Calculations on Ba$_4$PbTi$_3$O$_{12}$ in Im$\bar{3}$m, #229 with r2SCAN yield an electrons per atom (filled shells, Ba 5p) of 5.9, a band centre from the valence band top (filled shells, Ba 5p) of -10.27 eV, an electrons per atom (filled shells, Pb 6s) of 0.8, a band centre from the valence band top (filled shells, Pb 6s) of -7.66 eV, an electrons per atom (filled shells, Pb 6p) of 0.9 and a band centre from the valence band top (filled shells, Pb 6p) of -4.16 eV.

Calculations on Zr$_2$Ru$_5$GeB$_2$ in P4/mbm, #127 with r2SCAN yield an electrons per atom (filled shells, Zr 4d) of 2.8, a band centre from the Fermi level (filled shells, Zr 4d) of -2.76 eV, an electrons per atom (filled shells, Ru 4d) of 7.3, a band centre from the Fermi level (filled shells, Ru 4d) of -2.65 eV, an electrons per atom (filled shells, Ge 4s) of 1.3 and a band centre from the Fermi level (filled shells, Ge 4s) of -9.65 eV.

With r2SCAN+rVV10, we obtain for Rb2BiNpTe4 in P2/m an electrons per atom (filled shells, Np 5f) of 4.2, a band centre from the valence band top (filled shells, Np 5f) of -0.55 eV, an electrons per atom (filled shells, Te 5s) of 1.8, a band centre from the valence band top (filled shells, Te 5s) of -10.54 eV, an electrons per atom (filled shells, Te 5p) of 4.7 and a band centre from the valence band top (filled shells, Te 5p) of -2.06 eV.

Calculations on PtSiSb in Pbca, #61 with r2SCAN yield an electrons per atom (filled shells, Sb 5p) of 3.3 and a band centre from the valence band top (filled shells, Sb 5p) of -3.43 eV.

Calculations on ordered Sr$_{0.5}$Ca$_{0.5}$TiO$_3$ in Cmcm, #63 with r2SCAN yield an electrons per atom (filled shells, Ti 3d) of 2.0, a band centre from the valence band top (filled shells, Ti 3d) of -3.24 eV, an electrons per atom (filled shells, O 2p) of 5.1 and a band centre from the valence band top (filled shells, O 2p) of -2.17 eV.

With r2SCAN, we obtain for Y2Au3Ga6 in P-62m an electrons per atom (filled shells, Ga 4p) of 2.3 and a band centre from the Fermi level (filled shells, Ga 4p) of -3.55 eV.

Calculations on La$_2$Cu$_2$Au$_3$ in Cmcm, #63 with r2SCAN yield an electrons per atom (filled shells, La 5d) of 2.3, a band centre from the Fermi level (filled shells, La 5d) of -2.82 eV, an electrons per atom (filled shells, La 4f) of 0.2, a band centre from the Fermi level (filled shells, La 4f) of -2.45 eV, an electrons per atom (filled shells, Cu 3d) of 9.8 and a band centre from the Fermi level (filled shells, Cu 3d) of -2.68 eV.

Calculations on TaPd$_5$ in Cmmm, #65 with r2SCAN yield an electrons per atom (filled shells, Ta 5d) of 3.6, a band centre from the Fermi level (filled shells, Ta 5d) of -3.65 eV, an electrons per atom (filled shells, Pd 4d) of 9.3 and a band centre from the Fermi level (filled shells, Pd 4d) of -3.25 eV.

Calculations on Ta$_2$VSe$_2$S$_4$ in R3m, #160 with r2SCAN+rVV10 yield an electrons per atom (filled shells, Ta 5d) of 3.8, an electrons per atom (filled shells, V 3d) of 3.8, a band centre from the Fermi level (filled shells, V 3d) of -2.03 eV, an electrons per atom (filled shells, Se 4p) of 4.4, a band centre from the Fermi level (filled shells, Se 4p) of -2.87 eV and an electrons per atom (filled shells, S 3p) of 4.4.

Calculations on La$_2$Pd$_5$Ge$_2$ in P4/mmm, #123 with r2SCAN yield an electrons per atom (filled shells, La 5d) of 2.0, a band centre from the Fermi level (filled shells, La 5d) of -2.85 eV, an electrons per atom (filled shells, La 4f) of 0.2, a band centre from the Fermi level (filled shells, La 4f) of -2.48 eV, an electrons per atom (filled shells, Pd 4d) of 9.3 and a band centre from the Fermi level (filled shells, Pd 4d) of -3.20 eV.

Calculations on GeO$_2$ in Ama2, #40 with r2SCAN yield an electrons per atom (filled shells, Ge 4s) of 0.5, a band centre from the valence band top (filled shells, Ge 4s) of -7.05 eV, an electrons per atom (filled shells, Ge 4p) of 0.9, a band centre from the valence band top (filled shells, Ge 4p) of -3.56 eV, an electrons per atom (filled shells, O 2p) of 5.0 and a band centre from the valence band top (filled shells, O 2p) of -1.74 eV.

With r2SCAN+rVV10, we obtain for Al(SH)S in Cmc2$_1$, #36 an electrons per atom (filled shells, Al 3p) of 1.7, an electrons per atom (filled shells, H 1s) of 0.5, a band centre from the valence band top (filled shells, H 1s) of -5.46 eV, an electrons per atom (filled shells, S 3p) of 4.6 and a band centre from the valence band top (filled shells, S 3p) of -3.01 eV.